DFT results

Within DD-PBE0, N on O's site in amorphous InGaZnO4 of low density (5.53 g/cm³) (at an O site originally bonded to Zn at 1.82 Å, Ga at 1.90 Å, In at 2.21 Å, In at 2.49 Å) (remark: a learned potential made the glass; not checked against measurements, and a related check on crystals missed; a single hole may be bound too weakly; one site in one model) is found to have an E_CBM - E(1+/0) of 2.38 eV, an E_CBM - E(0/1-) of 1.63 eV, an E(1+/0) - E_VBM of 1.13 eV and an E(0/1-) - E_VBM of 1.88 eV.